{"compound": "NbLaNaKO5", "space_group": "P4/nmm", "method": "MS1", "calculated largest gap near EF [eV]": 4.113, "calculated HOMO-LUMO energy gap ΔEHL [eV]": 4.113}
{"compound": "Ni5As2", "space_group": "Ibam", "system": "(010) face, 11.2 Å film", "method": "BEEF-vdW", "DOS within ~0.2 eV of EF [states/eV per atom]": 0.658}
{"compound": "CoLi2NaF6", "space_group": "R3", "method": "PBEsol0", "remark": "doubtful", "calculated largest gap near EF [eV]": 4.620}
{"compound": "Fe4Mn", "space_group": "Fmmm", "method": "MEAM (force field)", "mean atomic volume [Å^3/atom]": 11.8}
{"compound": "Sn2AsTe", "space_group": "R-3m", "method": "r2SCAN meta-GGA", "E_f [eV atom⁻¹]": -0.12}
{"compound": "RuMnTiSi", "space_group": "F-43m", "system": "neutral carbon interstitial, 32-atom cell", "method": "DFT (PBEsol)", "DOS within ~0.4 eV of EF [states/eV per atom]": 0.721, "total spin magnetic moment of the cell [μB]": 0.000, "largest local magnetic moment (spin contribution) [μB]": 0.000}
{"compound": "Cu2O", "space_group": "Pn-3m", "method": "GW (G₀W₀@r2SCAN)", "calculated largest gap near EF [eV]": 1.263, "calculated HOMO-LUMO energy gap ΔEHL [eV]": 1.263, "expt.": "band gap 2.17 eV (cuprite)"}
{"compound": "Sn3IrCa3", "space_group": "C2/m", "system": "(110) face, 8.4 Å film", "method": "r2SCAN meta-GGA", "work function Φ [eV]": 2.43}
{"compound": "UMn4P2", "space_group": "P42/mnm", "system": "(001) surface, 5.4 Å film", "method": "DFT (PBEsol)", "remark": "doubtful", "mean distance to the closest neighbouring atom [angstrom]": 2.331, "slab thickness between the outermost nuclei [angstrom]": 3.889, "min. internuclear distance [angstrom]": 2.222}
{"compound": "ordered Cd0.25Hg0.75Te", "space_group": "P-4m2", "method": "HSE06 hybrid DFT", "calculated largest gap near EF [eV]": 0.246, "calculated HOMO-LUMO energy gap ΔEHL [eV]": 0.246}
{"compound": "Ga3Al3As2Sb4", "space_group": "C222", "method": "r2SCAN+D3(BJ)-ATM+SOC", "remark": "doubtful: it includes the strain energy of another functional's geometry", "E_f [eV atom⁻¹]": 0.06}
{"compound": "AlFeGe", "space_group": "P42/mmc", "system": "gallium at the aluminum position, 25% Ga", "method": "HSE12", "DOS within ~0.4 eV of EF [states/eV per atom]": 0.314}